compound & symmetry & case & method & remark & result & measured \\
\hline
diamond (C) & - & Au interstitial defect & HSE06 & a lower state may be missing; not converged with the cell's size; spin-orbit coupling matters here, and is left out; less sure for a partly filled d or f shell; the host's gap may be too narrow; the guest may have taken a host atom's site; this method missed its lab check & double donor level (2+/+) above Ev 0.37 eV; double donor level (2+/+) below Ec 4.92 eV & - \\
hafnon (HfSiO4) & - & H interstitial defect & r2SCAN with HSE06 band edges & a lower state may be missing; the host's gap may be too narrow & transition level (+/-) above Ev 4.62 eV; transition level (+/-) below Ec 2.63 eV & - \\
cubic BAs & F-43m, no. 216 & Na substituting for B & DD-RSH-CAM & not converged with the cell's size & donor level (+/0) above Ev 0.40 eV; donor level (+/0) below Ec 1.40 eV; acceptor level (0/-) above Ev 1.06 eV; acceptor level (0/-) below Ec 0.73 eV & - \\
beta-Si3N4 & P63/m & Pt on Si's site & r2SCAN with HSE06 band edges & spin-orbit coupling matters here, and is left out; less sure for a partly filled d or f shell; an unsure finite-size correction; a charge may not be stable; the host's gap may be too narrow & triple acceptor level (2-/3-) above Ev 3.61 eV; triple acceptor level (2-/3-) below Ec 2.15 eV & - \\
beta-Ga2O3 & C2/m, no. 12 & N substituting for O, on the 4i site with 3 Ga neighbours at a mean 1.87 Å & DD-RSH-CAM & the host's gap may be too wide; this method missed its lab check & donor level (+/0) above Ev 2.60 eV; donor level (+/0) below Ec 3.15 eV; acceptor level (0/-) above Ev 4.29 eV; acceptor level (0/-) below Ec 1.46 eV & Ga2O3 (β, C2/m): defect level above the valence band 0.165 eV (film, for N, acceptor) \\
InGaZnO4 & P2/m, no. 10 & N substituting for O next to N substituting for O, with its cations ordered, in its lowest form at each charge & HSE06 & the spin is unsure; its two charges lie on unlike sites or axes; not checked against measurements & double donor level (2+/+) above Ev 2.06 eV; d(ET − EV)/dp, +2/+1 level -54 meV/GPa; pressure coefficient of the energy separation from the (+2/+1) level up to the CBM 77 meV/GPa & - \\
baddeleyite-type HfO2 & - & Rh substituting for Hf, net spin 0 μB at charge -3 and 1 μB at charge -4, in a metastable form at charge -3 & r²SCAN & one charge is never the lowest (negative U); this method missed its lab check & transition level (3-/4-) above Ev 3.86 eV; transition level (3-/4-) below Ec 0.72 eV & - \\
diamond cubic Si & - & H interstitial defect next to an Au substitutional, net spin 2 μB at charge 0 and 1 μB at charge -1 & r²SCAN & the spin is unsure; this method missed its lab check & acceptor level (0/-) above Ev 0.44 eV; acceptor level (0/-) below Ec 0.33 eV & - \\
Cr_W–V_S complex in free-standing monolayer 2H-WS2 & - & - & dielectric-dependent range-separated hybrid r2SCAN & such values missed their lab check & double acceptor level (-/2-) above Ev 3.12 eV; double acceptor level (-/2-) below Ec -0.20 eV; CTL (-1/-2) w.r.t. vacuum -3.31 eV & - \\
Ti_W with adjacent adsorbed H in monolayer 2H-WSe2 without substrate & - & - & rev-vdW-DF2 & the same atoms are lower as another defect; such values missed their lab check & acceptor level (0/-) above Ev 0.52 eV; acceptor level (0/-) below Ec 1.08 eV; CTL (0/-1) w.r.t. vacuum -4.80 eV & - \\
Si2ON2 & Cmc21 & interstitial Al & G0W0@r2SCAN + r2SCAN relaxation energies & a lower state may be missing; the guest may have taken a host atom's site; the host's gap may be too narrow; the carriers probably lie mostly on the host's atoms; not converged with the cell's size; not checked against measurements & donor level (+/0) above Ev 4.42 eV; acceptor level (0/-) above Ev 5.08 eV; double acceptor level (-/2-) above Ev 6.08 eV & - \\
SH on N's site in free-standing monolayer h-BN & - & - & r2SCAN+rVV10 + spin-orbit coupling & such values missed their lab check & donor level (+/0) above Ev -0.50 eV; CTL (+1/0) w.r.t. vacuum -6.54 eV; acceptor level (0/-) above Ev 5.38 eV; CTL (0/-1) w.r.t. vacuum -0.67 eV & - \\
O_i in a-In-Ga-Zn-O (In:Ga:Zn = 4:1:1) & - & at a site where it rests at charge 0 as a peroxide ion, with O bonded to In at 2.16 Å, In at 2.18 Å, and O bonded to Zn at 2.07 Å, In at 2.32 Å, In at 2.40 Å & HSE06 & a learned potential made the glass; not checked against measurements, and a related check on crystals missed; one site in one model & transition level (0/2-) above Ev 1.45 eV & - \\
zinc-blende GaAs & - & Ru interstitial defect, in its lowest form at each charge & HSE06 & - & double donor level (2+/+) above Ev 0.24 eV; d(ET − EV)/dp, +2/+1 level 2 meV/GPa; pressure coefficient of the energy separation from the (+2/+1) level up to the CBM 116 meV/GPa & - \\
B3 AlAs & - & Zn interstitial defect & r2SCAN with HSE06 band edges & a lower state may be missing & transition level (2+/0) above Ev 1.26 eV; transition level (2+/0) below Ec 0.83 eV & - \\
bismuth atom replacing gallium in a free-standing GaSe monolayer & - & - & r2SCAN+rVV10 + spin-orbit coupling & such values missed their lab check & acceptor level (0/-) above Ev 2.09 eV; acceptor level (0/-) below Ec 0.47 eV; CTL (0/-1) w.r.t. vacuum -3.96 eV; double acceptor level (-/2-) above Ev 2.86 eV; double acceptor level (-/2-) below Ec -0.29 eV; CTL (-1/-2) w.r.t. vacuum -3.20 eV & - \\
Bi on Te's site in free-standing monolayer 2H-MoTe2 & - & - & HSE06 & such values missed their lab check & donor level (+/0) above Ev -0.01 eV; donor level (+/0) below Ec 1.58 eV; CTL (+1/0) w.r.t. vacuum -5.23 eV; acceptor level (0/-) above Ev 0.60 eV; acceptor level (0/-) below Ec 0.97 eV; CTL (0/-1) w.r.t. vacuum -4.61 eV & - \\
adatom of S on free-standing puckered monolayer GeS & - & - & r2SCAN+rVV10 + spin-orbit coupling & the same atoms are lower as another defect; such values missed their lab check & double acceptor level (-/2-) above Ev 2.38 eV; double acceptor level (-/2-) below Ec -0.42 eV; CTL (-1/-2) w.r.t. vacuum -2.96 eV & - \\
zircon (ZrSiO4) & - & As substituting for O & G0W0@r2SCAN + r2SCAN relaxation energies & an unsure finite-size correction; the host's gap may be too narrow; not converged with the cell's size; not checked against measurements & transition level (5+/3+) above Ev 2.63 eV; transition level (3+/+) above Ev 3.04 eV & - \\
complex of two neighboring Cl_S defects, one in each S plane, in free-standing single-layer 2H-MoS2 & - & - & HSE06 & such values missed their lab check & acceptor level (0/-) above Ev 2.45 eV; acceptor level (0/-) below Ec -0.23 eV; CTL (0/-1) w.r.t. vacuum -3.93 eV & - \\
alpha-CaF2 & - & B interstitial defect & HSE06 & a lower state may be missing; the host's gap may be too narrow; this method missed its lab check & transition level (3+/+) above Ev 5.72 eV; transition level (3+/+) below Ec 3.72 eV; donor level (+/0) above Ev 6.59 eV; donor level (+/0) below Ec 2.85 eV; acceptor level (0/-) above Ev 7.14 eV; acceptor level (0/-) below Ec 2.30 eV & - \\
alpha-Ge & - & Ag substitutional, net spin 1 μB at charge -2 and 0 μB at charge -3 & HISS & this method missed its lab check & triple acceptor level (2-/3-) above Ev 0.91 eV; triple acceptor level (2-/3-) below Ec 0.15 eV & - \\
an extra Al atom in amorphous Al3O3N & - & mean over cells' lowest sites & PBEsol on r2SCAN geometries & not checked against measurements; a learned potential made the glass; a charge between them is left out, as it didn't stay on the guest & transition level (3+/+) above Ev 2.01 eV & - \\
wurtzite AlN & P63mc, no. 186 & N on the Al site, net spin 1 μB at charge +1 and 0 μB at charge 0 & r²SCAN & this method missed its lab check & donor level (+/0) above Ev 1.73 eV; donor level (+/0) below Ec 3.18 eV & - \\